At the r²SCAN+rVV10 level, BaTh2S5 (barium thorium sulfide) (P21/c) shows a distance to the next valence band of 0.05 eV.
At the r²SCAN+rVV10 level, ZrSn$_{2}$F$_{8}$ (C2/m, no. 12) (remark: elastically unstable) shows a density of 4.34 g/cm³.
According to r²SCAN, TaAl$_{10}$ (Fd$\bar{3}$m, no. 227) has a states at the Fermi level per eV per atom of its element (Ta 5d) of 0.52 and a states at the Fermi level per eV per atom of its element (Al 3p) of 0.24.
At the r²SCAN level, TiPd$_{2}$Au$_{2}$ (C2/m, no. 12) shows an elastic constant (C46) of -0.2 GPa.
At the r²SCAN level, Sr$_{2}$RuTaO$_{6}$ (Fm$\bar{3}$m, no. 225) shows a permittivity at 633 nm (ε1) of 5.2 and a permittivity at 633 nm (ε2) of 0.06.
According to r²SCAN shifted to the HSE06 gap, BaPd$_{2}$F$_{6}$ (I4/mmm, no. 139) has a refractive index at 589 nm (across c) of 2.56 and a refractive index at 589 nm (along c) of 1.73.
According to r²SCAN, Hf$_{3}$ZrN$_{3}$ (I$\bar{4}$3m, no. 217) has a states at the Fermi level per eV per atom of its element (Hf 5d) of 0.51, a states at the Fermi level per eV per atom of its element (Zr 4d) of 1.06 and a states at the Fermi level per eV per atom of its element (N 2p) of 0.12.
At the r²SCAN level, Sc5AsS5 (C2/m) shows a states at the Fermi level of 0.31 per eV per atom.
According to r²SCAN, La$_{3}$HfN$_{4}$ (Pmn2$_{1}$, no. 31) has a nearest neighbours (Hf–N) of 2.04 Å and a nearest neighbours (La–N) of 2.33 Å.
At the r²SCAN with spin–orbit coupling level, ZnGaCr$_{4}$S$_{8}$ (F$\bar{4}$3m, no. 216) shows a spin magnetisation of 0.57 T.
At the r²SCAN level, Sc2Mg2AuHgZn2 (P-4m2) shows a states at Fermi level with spin-orbit coupling of 0.29 per eV per atom.
According to r²SCAN+rVV10, LiSbBr$_{6}$ (C2/m, no. 12) has a mean Bader basin volume (Li) of 3.9 Å³, a mean Bader basin volume (Sb) of 15.0 Å³ and a mean Bader basin volume (Br) of 38.7 Å³.
At the r²SCAN+rVV10 shifted to the HSE06 gap level, CsInS2 (C2/c) shows a refractive index at long wavelengths of 2.07, an electronic permittivity of 4.30, a refractive index at 589 nm of 2.16, a birefringence at long wavelengths of 0.004, a birefringence at 589 nm of 0.001 and a Abbe number of 16.
According to r²SCAN+U+rVV10, Ag$_{2}$MnAuCl$_{6}$ (P1, no. 1) has a nearest neighbours (Au–Cl) of 2.30 Å, a nearest neighbours (Mn–Cl) of 2.41 Å and a nearest neighbours (Ag–Cl) of 2.48 Å.
At the r²SCAN level, Sc5Sb2As2 (Cmce) shows an electrons per atom (filled shells, As 4s) of 1.6, a band centre from the Fermi level (filled shells, As 4s) of -11.73 eV, an electrons per atom (filled shells, As 4p) of 4.0 and a band centre from the Fermi level (filled shells, As 4p) of -3.75 eV.
At the r²SCAN+U level, PbCrReO6 (P312) shows a sizes of spin moments (with spin-orbit coupling, Cr) of 2.37 μB.
At the r²SCAN level, NbRuPtZn (I$\bar{4}$m2, no. 119) shows an electrons per atom (filled shells, Zn 3d) of 9.9 and a band centre from the Fermi level (filled shells, Zn 3d) of -7.45 eV.
At the r²SCAN level, HfZrCu$_{3}$ (Cmcm, no. 63) shows a site moments (Hf) of 0.12 μB.
According to r²SCAN with spin–orbit coupling, sodium uranyl tricarbonate (Cc, no. 9) has a valence spin splitting of 10 meV, a valence spin splitting coefficient α of 0.08 eV Å and a conduction spin splitting of 1 meV.
According to r²SCAN+U, andrémeyerite (BaFe$_{2}$Si$_{2}$O$_{7}$) has a volume of 13.5 Å³ per atom.
At the r²SCAN+U+rVV10 level, Cs$_{3}$AgCu$_{2}$Cl$_{8}$ (C2/m, no. 12) shows a largest spin moment within a sphere of 0.51 μB.
According to r²SCAN, AgSc(CO$_{3}$)$_{2}$ (C2/c, no. 15) has an elastic constant (C11) of 175 GPa, an elastic constant (C12) of 102 GPa, an elastic constant (C13) of 62.7 GPa, an elastic constant (C22) of 85.9 GPa, an elastic constant (C23) of 42.4 GPa and an elastic constant (C33) of 185 GPa.
At the r²SCAN level, Sr$_{5}$Ga$_{9}$ (R$\bar{3}$m, no. 166) shows a states at the Fermi level per eV per atom of its element (Sr 4d) of 0.29, a states at the Fermi level per eV per atom of its element (Ga 4s) of 0.037 and a states at the Fermi level per eV per atom of its element (Ga 4p) of 0.26.
According to r²SCAN, Ca2YIrO6 (P21/c) has a magnetisation of 0.18 T and a spin polarisation at Fermi level of -100 %.
According to r²SCAN+U, CaMnP2O7 (P21/c) has a mean Bader basin volume (Ca) of 12.4 Å³, a mean Bader basin volume (Mn) of 10.9 Å³, a mean Bader basin volume (P) of 2.8 Å³ and a mean Bader basin volume (O) of 15.4 Å³.
At the r²SCAN level, Ca3Ni6Pd2Pt (R-3m) shows a calculated band gap of 0.00 eV.
According to r²SCAN+rVV10, Lu(OH)$_{2}$Br (Pnma, no. 62) has a hole density of states mass of 3.8 m_e, an effective density of valence states at 300 K of 1.8e+20 per cm³ and a distance to the next valence band of 0.00 eV.
According to r²SCAN with spin–orbit coupling, Rb$_{3}$Mo$_{2}$Cl$_{9}$ (P6$_{3}$/mmc, no. 194) has an orbital moments (spins along c, Mo) of -0.053 μB and an orbital moments (spins along [120], Mo) of -0.049 μB.
According to r²SCAN, Ti2MoZn (P4/mmm) has a permittivity at 633 nm (ε1) of 7.5 and a permittivity at 633 nm (ε2) of 22.
At the r²SCAN+rVV10 level, Ag$_{14}$Sn$_{2}$Te$_{9}$ (P$\bar{1}$, no. 2) shows an electron density of states mass of 0.26 m_e, an effective density of conduction states at 300 K of 3.3e+18 per cm³, a distance to the next conduction band of 0.44 eV, a hole mass of 0.64 m_e, a hole density of states mass of 1.3 m_e and an effective density of valence states at 300 K of 3.5e+19 per cm³.
According to r²SCAN+U+rVV10, Rb3CrCl7 (P4/mbm) has a states at the Fermi level of 0.82 per eV per atom.
According to r²SCAN, Cu$_{2}$AuIn$_{4}$ (R$\bar{3}$m, no. 166) has a wavelength (dip in reflectance) of 610 nm and a reflectance (dip in reflectance) of 75 %.